First-principles data

Task: estimate the r2SCAN result for the neutral point defect Ga(P) (site 3 of 4) in ordered In0.25Ga0.75P0.5As0.5 [R3m, #160] (48-atom cell) (remark: doubtful: the moment doesn't fit the electron count, so bands are partly filled on this k-mesh).
Answer: total magnetic moment per cell 1.749 Bohr magnetons and largest local spin magnetic moment μ_spin 0.226 Bohr magnetons

Q: What does PBEsol give for a neutral Hf vacancy (site 1 of 2) in Hf3Zr2C4N [R-3m] (30-atom cell) (remark: doubtful: it relaxed to a cell whose proportions differ from the given one's by over 8%)?
A: The DOS near E_F (about ±0.4 eV) is 0.286 states/eV per atom.

Q: What does PBEsol give for a slab model of the (101) surface of BaMg (about 12 Å thick, with Ca for the outermost Ba)?
A: The DOS near E_F (about ±0.2 eV) is 0.949 states/eV per atom.

Task: estimate the HLE17 result for YLu3S4Te2 [C2].
Answer: hole effective mass (harmonic mean over directions) 1.883 m_0

Q: What does r²SCAN+SOC give for the (110) surface of Zr2NbBi [P4/mmm] (15.5 Å film)?
A: The work function Φ is 4.1 eV.

Task: estimate the LDA result for Ir7NiGe4 [C2/m, #12].
Answer: calculated band gap 0.0 eV

Task: estimate the r²SCAN+rVV10 result for a neutral Ni-on-Al antisite (12-fold site) in TiNiAl2 [P3m1] (36-atom cell).
Answer: DOS near E_F (about ±0.4 eV) 0.623 states/eV per atom

Q: What does RS-DDH give for the neutral point defect Te(Se) (site 3 of 3) in Pb6Se5Te [Pmmm, #47] (24-atom cell)?
A: The calculated widest band gap in the vicinity of the Fermi level is 0.509 eV and the calculated energy gap between occupied and unoccupied states is 0.509 eV.

Q: What does r2SCAN give for YLuTa2O8 [I-4]?
A: The average electron effective mass is 1.98 m_0.

Q: What does HSE06 give for MgCd2S2Se [Cm, #8]?
A: The average volume per atom is 26 Å3/atom.

Q: What does r2SCAN give for LiPtPd2 [Cmmm, #65]?
A: The DOS near E_F (about ±0.4 eV) is 0.712 states/eV per atom, the G_VRH is 58.32 GPa, the Young's modulus E in the Hill approximation is 155.6 GPa, the Poisson's ratio (Hill) is 0.334, the aggregate compressional wave velocity V_P is 4.395 km s⁻¹ and the isotropic aggregate V_S is 2.194 km s⁻¹.

Task: estimate the rMS-RPBEl result for Sn substituting for In in Sr2Pt4Zn3In [P-4m2] (1 in 4) (remark: doubtful: it includes the strain energy of another functional's geometry).
Answer: substitutional energy -0.3 eV

Q: What does vdW-DF2 give for Ag7AuSn [Imm2, #44]?
A: The DOS near E_F (about ±0.4 eV) is 0.293 states/eV per atom and the mixing energy relative to Au8Sn and Ag8Sn in the I4/mmm structure is -16.62 meV per atom.

Q: What does HSE06 give for HgGa4Sb4Te [R3m, #160]?
A: The calculated widest band gap in the vicinity of the Fermi level is 0.507 eV and the calculated energy gap between occupied and unoccupied states is 0.507 eV.

Task: estimate the HSE06 result for the (100) surface of CsTiSeS2 [P-1] (5.4 Å film).
Answer: calculated band gap 2.2 eV

Task: estimate the SevenNet-l3i5 (machine-learned potential) result for the (110) surface of HfRuFeGa [F-43m] (8.6 Å film).
Answer: surface energy σ 1.7 J m⁻²